With Boltzmann equation in r²SCAN, with Lu's mass set to 44, we obtain for Lu2Sn2O7 (Fd-3m) (temperature: 300, mass of: Lu, mass: 44.0) an off-diagonal share of the phonon thermal conductivity at 300 K from r2SCAN Boltzmann transport with one atomic species assigned a different mass of 18.05 %, a Γ<sub>4ph</sub>/Γ<sub>total</sub> of heat-carrying phonons at 300 K (r2SCAN, BTE, mass of one element changed) of 8.7 %, a phonon mean free path at 50% cumulative lattice thermal conductivity at 300 K (BTE, r2SCAN, one element's mass changed) of 56.1 nm, a lattice thermal conductivity along the a axis at 300 K from the Boltzmann transport equation in r2SCAN with the atomic mass of one element changed of 4.07 W/m-K, a phonon thermal conductivity along the b axis at T = 300 K from r²SCAN Boltzmann transport calculations with the mass of one atomic species modified of 4.07 W/m-K and a c-axis lattice thermal conductivity at 300 K from the Boltzmann transport equation in r2SCAN with the atomic mass of one element altered of 4.07 W/m-K.
With HSE, we obtain for Sr<sub>3</sub>GaSbO<sub>7</sub> (#107) a calculated minimum vertical gap between the valence and conduction bands of 3.73 eV, a crystallographic density D<sub>x</sub> of 5.78 g/cm^3 and a signed distance to the hull of all other phases (positive above) of 46 meV atom⁻¹.